Q: What does r2SCAN+rVV10 give for Na3InBr4 (space group P2/c)?
A: The Bader partial charge averaged over Na sites is 0.88 e, the Bader partial charge averaged over In sites is 0.71 e and the Bader partial charge averaged over Br sites is -0.83 e.

Q: What does r2SCAN+rVV10 give for Cs4AgIBr2 (space group P2/m, #10)?
A: The Bader partial charge averaged over Cs sites is 0.80 e, the Bader partial charge averaged over Ag sites is -0.72 e, the Bader partial charge averaged over I sites is -0.81 e and the Bader partial charge averaged over Br sites is -0.84 e.

Task: estimate the r2SCAN meta-GGA result for GeAs2O4 (space group P21/c).
Answer: Bader partial charge averaged over Ge sites 1.38 e, Bader partial charge averaged over As sites 1.80 e and Bader partial charge averaged over O sites -1.24 e

Task: estimate the r2SCAN+rVV10 result for HfSnSe4 (space group P2/m, #10).
Answer: Bader partial charge averaged over Hf sites 2.11 e, Bader partial charge averaged over Sn sites 1.37 e and Bader partial charge averaged over Se sites -0.87 e